Crystal	Space group	Case	Method	Remark	Result
Mg6AuBi2	P-62m	neutral Au-on-Bi antisite, 27-atom cell	PBEsol	-	density of states within about 0.4 eV of the Fermi level 0.329 states/eV per atom
BeAg2GeSe4	I-4	Br substituting for Se, 1 in 16	HSE06	-	calculated widest gap near the Fermi level 0.780 eV; calculated gap between filled and empty levels 0.780 eV; net spin moment of the cell 1 μB; largest spin moment on one atom 0.230 μB
rhombohedral BaF<sub>6</sub>V	R-3m	(11-20) facet, thickness t = 3.7 Å	r2SCAN	-	surface energy 0.31 J/m2
HfTe3	P21/m	-	optB86b-vdW	-	density of states within about 0.4 eV of the Fermi level 0.327 states/eV per atom
rhombohedral C<sub>4</sub>MoTi<sub>2</sub>Zr	R3m	(11-20) facet, thickness t = 7.8 Å	r²SCAN+D3(BJ)	-	work function 3.65 eV
tetragonal Ir<sub>2</sub>RuW<sub>3</sub>	P4/mmm	(101) facet, thickness t = 10.7 Å	r²SCAN+SOC	doubtful: it includes the strain energy of another functional's geometry	surface energy 3.38 J/m2
TiSnSSe3	-	sheet	r2SCAN	doubtful	work function 6.01 eV
orthorhombic In<sub>7</sub>Sn<sub>5</sub>	Pmm2	Cd substituting for Sn (Cd<sub>Sn</sub>) (next to 6 In and 6 Sn), site fraction 1/15	HSE06	-	substitution energy -0.13 eV
monoclinic NiSi<sub>4</sub>Ti	C2/m	neutral Ti-on-Ni antisite (Ti<sub>Ni</sub>), supercell size: 36 atoms	HSE06	-	density of states within about 0.4 eV of the Fermi level 0.253 states/eV per atom
MgLa4Zn	P4/mmm	neutral Mg vacancy, 24-atom cell, from the pure elements	PBEsol	-	formation energy 1.17 eV
cubic Cl<sub>6</sub>CsV	F-43m	-	HSE06	-	lattice constant a 10.43 Å; density 2.322 g/cm³; mean distance to the nearest neighbour 2.430 Å; shortest distance between two atoms 2.248 Å
cubic triiron aluminide (Fe<sub>3</sub>Al)	Fm-3m	Mn substituting for Al (Mn<sub>Al</sub>), site fraction 1/8	r2SCAN	-	density of states within about 0.4 eV of the Fermi level 0.677 states/eV per atom; spin polarisation near the Fermi level -47.91 %; net spin moment of the cell 63.5 μB; largest spin moment on one atom 3.006 μB
ZnAl2Se4	I-42m	(101) surface, 4.9 Å film	BLYP	-	ionization potential 5.88 eV
trigonal Al<sub>2</sub>Ga<sub>4</sub>P<sub>3</sub>Sb<sub>3</sub>	P3m1	Si substituting for Ga (Si<sub>Ga</sub>) (site 2 of 4), site fraction 1/12	r²SCAN+SOC	doubtful	substitution energy 1.24 eV
orthorhombic BeGeN<sub>2</sub>	Pna2<sub>1</sub>	(010) facet, thickness t = 8.9 Å	r2SCAN	-	ionization potential 6.20 eV
monoclinic ordered Sr<sub>0.5</sub>Ca<sub>0.5</sub>PdGa<sub>2</sub>Si	C2	-	vdW-DF-C09	-	volume 18.7 Å³/atom